{"formula": "F⁻-induced scission of the In–O bond of In(OH)2(H2O)-OSi(OH)3 (a model cluster for In silicate) in water", "case": "3 further explicit waters, etchant at 1 mol/L, a path on which the metal first binds the new group", "xc": "ωB97M-V/SMD//B3LYP-D4", "remark": "this method missed its lab check; includes the metal's uptake of water; the metal may hold too few waters; forms with a further bridge, which can be much lower, were left out", "electronic energy change from the isolated reactants to the product complex [kJ mol⁻¹]": -92.6}